[rev-vdW-DF2] reaction Rh(CH2CHCHCH2)(Cp)* + H* → Rh(CH2CHCHCH2)* + CpH* on Rh(211) precovered with 11.2 H per nm², simulation cell of 1.78 nm² in the surface plane (remark: this method missed its lab check on clean surfaces' barriers; the barrier may be too low, as DFT didn't follow the whole path; DFT didn't follow the whole path): ΔE‡ from the separately adsorbed reactants = 0.73 eV
[HSE06 hybrid DFT] V_O near the a-La₂O₃/a-HfO₂ interface, 3-coordinated site (all Hf) in amorphous HfO₂, 4.1 Å away from interface 2 (remark: one site in one model; this method missed its lab check): effective correlation energy U (negative for negative-U behavior), charge state 0 = 1.10 eV, effective correlation energy U (negative for negative-U behavior), charge state -1 = -0.09 eV
[HSE06 at r2SCAN's lattice] zinc-blende InP (space group F-43m), O on P's site next to O on P's site, charge +2, C2v symmetry (remark: the structure may be metastable in r2SCAN): average O–In bond length (3 bonds) for the second of the defect's two O atoms (64-site supercell, single k-point) = 2.202 angstrom, ⟨d(O–In)⟩ over 3 In neighbors of one of the two O in the defect (64-site cell, single k-point) = 2.195 angstrom
[r2SCAN molecular dynamics] rearranged form of amorphous Al2O3 with OH, then modified (OH replaced by F: 5.4 per nm²), recoil ejection of AlF from the surface, kick along the outward normal to the group AlF as a whole, which has 2 Al-O and 2 Al-F bonds to the surface and whose Al lies 1.39 Å below the highest atom, 1.11 nm² cell at 0 K, one trajectory after a recoil of 12.31 eV, the departing fragment being the kicked atoms with any ligands that hung on them, less any that have broken away (remark: a learned potential made the glass): total on-site magnetic moment of the departing fragment's atoms at 7.52 fs = 0.00 Bohr magnetons, total on-site magnetic moment of the departing fragment's atoms at 15.11 fs = 0.00 Bohr magnetons, total on-site magnetic moment of the departing fragment's atoms at 24 fs = 0.00 Bohr magnetons, total on-site magnetic moment of the departing fragment's atoms at 35.63 fs = 0.00 Bohr magnetons, total on-site magnetic moment of the departing fragment's atoms at 51.49 fs = 0.00 Bohr magnetons, total on-site magnetic moment of the departing fragment's atoms at 73.99 fs = 0.00 Bohr magnetons